Formula & Symmetry & Case & Functional & Remark & Result \\
\hline
bare NiSi(010), in the setting Pnma, whose b is the shortest axis & - & C atom (bonded to 3 H and C) of intact adsorbed EtSH, coverage 0.89 per nm² & r2SCAN ΔSCF on r2SCAN+rVV10 geometries & not checked against measurements; the thin slab distorts; the surface is metastable, as it has a lower form; at best metastable, as a reacted form is lower; the hole is probably overscreened in this small cell & core-level C 1s binding-energy shift (relative to C bonded to 3 H and C in gaseous EtSH, after adding the adsorbate-free surface's work function) -1.02 eV; final-state (screening) part of the C 1s shift (relative to C bonded to 3 H and C in gaseous EtSH, after adding the adsorbate-free surface's work function) -1.86 eV \\
Ru(0001) with a quarter monolayer of atomic oxygen adsorbed at hcp hollows in a (2×2) arrangement & - & C atom (bonded to 3 H and S) of intact adsorbed MeSO3H, surface coverage 0.99 nm⁻² & RPBE ΔSCF on r2SCAN+rVV10 geometries & not checked against measurements; at best metastable, as a reacted form is lower & core-level C 1s binding-energy shift (relative to C bonded to 3 H and S in gaseous MeSO3H, after adding the adsorbate-free surface's work function) -1.59 eV \\
pristine Rh(111) & - & C atom (in CH3; bonded to 3 H, and to 3 Rh of the surface; one of 2 alike) of reacted InMe3 (split into CH3In (on Rh) and 2 × CH3 (on Rh)), surface coverage 1.01 nm⁻² & PBEsol ΔSCF on r2SCAN+rVV10 geometries & not checked against measurements; other products may be lower & work-function-corrected C 1s BE shift (adsorbate-free surface Φ added) relative to C coordinated to 3 H and one In in trimethylindium (TMI) vapor 0.03 eV \\
monoclinic HfO$_{2}$ ($\bar{1}$11) surface after fluorination (18.3 × 10¹⁴ F atoms/cm²) & - & C atom (bonded to H, O and 2 C) of intact adsorbed iPrOH, surface coverage 0.76 nm⁻² & HSE06 ΔSCF on r2SCAN+rVV10 geometries & not checked against measurements; the surface is metastable, as it has a lower form; a bond of the surface opens & core-level C 1s binding-energy shift (relative to C bonded to H, O and 2 C in gaseous iPrOH) 0.67 eV \\
diamond cubic Si & Fd-3m & interstitial C next to interstitial H, charge +1, atom: C with 1 H at 1.10 Å and 3 Si at 1.80 to 1.92 Å, part of the defect & r2SCAN ΔSCF & such values missed their lab check; one k-point can split like atoms by about 0.3 eV & C 1s XPS chemical shift vs. C on the Si site (q = 0) -0.46 eV; initial-state component of the C 1s XPS chemical shift, referenced to carbon substituting for silicon in the 0 charge state -0.90 eV; final-state contribution to the C 1s core-level shift relative to C on the Si site in charge state 0 0.44 eV \\
Ir(111), with a quarter layer of O in fcc hollows (2×2) & - & C atom (bonded to 3 H and N; one of 3 alike) of intact adsorbed NMe3, coverage 0.98 per nm² & RPBE ΔSCF on r2SCAN+rVV10 geometries & not checked against measurements & core-level C 1s binding-energy shift (relative to C bonded to 3 H and N in gaseous NMe3, after adding the adsorbate-free surface's work function) -0.62 eV \\
amorphous SiO$_{2}$ with a surface OH density of 4.1 nm⁻² & - & C atom (in a molecule with no bond to the surface; bonded to 3 H and C; 0.5 Å below the adsorbate-free surface's top heavy atom) of intact adsorbed GaEt3, surface coverage 0.69 nm⁻² & PBEsol ΔSCF on r2SCAN+rVV10 geometries & not checked against measurements; one small patch, and a learned potential made the glass; the surface is metastable, as it has a lower form & BE(C 1s) − BE(C 1s of C bonded to 3 H and C in gaseous GaEt3) -0.50 eV \\
BN & F$\bar{4}$3m & carbon on the boron site, charge +1, atom: C with 4 N at 1.51 Å, part of the defect & PBEsol ΔSCF on r2SCAN geometries & such values missed their lab check & C 1s XPS chemical shift vs. C on the N site (q = -1) 9.39 eV \\
pristine W(110) & - & C atom (in C6H5CoO; bonded to O and Co, and to 3 W of the surface) of the adsorbed product of the step CoCp(CO)2 → Co(C5H5)(CO)* + CO*, surface coverage 0.88 nm⁻² & r2SCAN ΔSCF on r2SCAN+rVV10 geometries & not checked against measurements; the product may have lower forms & C 1s binding energy shift vs. C bound to O and Co in gaseous CpCo(CO)2 (adsorbate-free surface's work function added) -3.47 eV; initial-state part of the C 1s shift (relative to C bonded to O and Co in gaseous CoCp(CO)2, after adding the adsorbate-free surface's work function) 0.11 eV; final-state (screening) part of the C 1s shift (relative to C bonded to O and Co in gaseous CoCp(CO)2, after adding the adsorbate-free surface's work function) -3.58 eV \\
diamond (C) & - & hydrogen in an interstitial position next to a substitutional aluminum atom, charge 0, atom: C with 3 C at 1.49 to 1.52 Å and 1 Al at 1.72 Å, 1.7 Å from the defect & r2SCAN ΔSCF & such values missed their lab check & C 1s core-level shift (CLS) referenced to the ideal bulk crystal -2.03 eV; initial-state term of ΔE$_{B}$(C 1s) (defective minus perfect crystal) -2.13 eV; final-state contribution to the C 1s core-level shift relative to the perfect crystal 0.10 eV \\
bare MgO(100) & - & C atom (in C2H3O2; bonded to 2 O and C) of reacted acetic acid (split into C2H3O2 (on Mg) and H (on O)), coverage 0.71 per nm² & PBEsol ΔSCF on r2SCAN+rVV10 geometries & not checked against measurements; other products may be lower; less sure, as electrons probably drifted into a level that the hole pulls down & ΔBE(C 1s) vs. C bonded to 2 O and C in AcOH(g) -2.40 eV \\
clean amorphous InGaZnO$_{4}$ & - & C atom (in C6H15InN; bonded to 3 H and N; one of 2 alike) of reacted (3-dimethylaminopropyl)dimethylindium (split into C6H15InN (on O) and CH3 (on In)), surface coverage 0.86 nm⁻² & HSE06 ΔSCF on r2SCAN+rVV10 geometries & not checked against measurements; one small patch, and a learned potential made the glass; other products may be lower & core-level C 1s binding-energy shift (relative to C bonded to 3 H and N in gaseous InMe2(dmp)) 0.09 eV \\